DFT results

[r2SCAN on HSE06 geometries] baddeleyite-type HfO₂, Sc_Hf-La_Hf, charge -1, spin 1/2, about C1 symmetry, nucleus: Sc with 7 O at 2.03 to 2.63 Å, part of the defect, 2.04 Å from the atom with the most spin (remark: this charge is never the stable one): net spin on the atom (in its Voronoi cell) = -0.011 electrons
[DFT-HSE06] 4H-SiC (P63mc), F on C's site next to Mg on Si's site, 4H polytype, charge 0, spin 1/2, on the hexagonal site of C and the quasi-cubic site of Si, about C1 symmetry, nucleus: F with 2 Si at 1.80 to 2.03 Å and 1 Mg at 2.06 Å, part of the defect, 2.62 Å from the atom with the most spin (remark: this charge is never the stable one): net spin on the atom (in its Voronoi cell) = 0.112 electrons, net s spin on the atom (in its PAW sphere) = 0.012 electrons, net p spin on the atom (in its PAW sphere) = 0.023 electrons
[DD-PBE0 on HSE06 geometries] diamond-cubic Ge (Fd-3m), S on Ge's site next to a vacancy of Ge, at the measured lattice, charge +1, spin 1/2, about Cs symmetry, nucleus: Ge with 3 Ge at 2.47 to 2.54 Å, 3.52 Å from the atom with the most spin, mean of 2 alike (remark: probably depends on the cell's size; sensitive to the k-mesh): net spin on the atom (in its Voronoi cell) = 0.046 electrons
[r2SCAN on HSE06 geometries] m-ZrO₂, Ta_Zr-N_O, charge -1, spin 1/2, on the O site with 4 Zr at a mean 2.21 Å, about C1 symmetry, nucleus: Zr with 7 O at 2.05 to 2.29 Å, 3.48 Å from the atom with the most spin: net spin on the atom (in its Voronoi cell) = 0.011 electrons
[DD-PBE0 on HSE06 geometries] Si-I, vanadium at an interstitial site neighboring a substitutional Au impurity, charge -1, spin 3/2, about C3v symmetry, nucleus: Si with 4 Si at 2.32 to 2.36 Å, 4.81 Å from the atom with the most spin, mean of 3 alike (remark: sensitive to the k-mesh): net spin on the atom (in its Voronoi cell) = 0.022 electrons
[PBEsol on HSE06 geometries] hexagonal La₂O₃, Mn_La defect, charge -1, spin 5/2, about C3v symmetry, nucleus: La with 7 O at 2.37 to 2.82 Å, 3.91 Å from the atom with the most spin, mean of 6 alike: net spin on the atom (in its Voronoi cell) = 0.007 electrons
[DD-PBE0 on HSE06 geometries] α-quartz SiO₂ (P3₂21), Kᵢ-C_Si, charge 0, spin 1/2, about C1 symmetry, nucleus: Si with 4 O at 1.59 to 1.64 Å, 2.74 Å from the atom with the most spin: net spin on the atom (in its Voronoi cell) = 0.003 electrons
[DFT-HSE06] cubic GaP, P_Ga defect, charge -1, spin 1/2, about C3v symmetry, nucleus: Ga with 4 P at 2.36 Å, 7.77 Å from the atom with the most spin, mean of 6 alike: net spin on the atom (in its Voronoi cell) = 0.006 electrons, net s spin on the atom (in its PAW sphere) = 0.003 electrons, net p spin on the atom (in its PAW sphere) = 0.002 electrons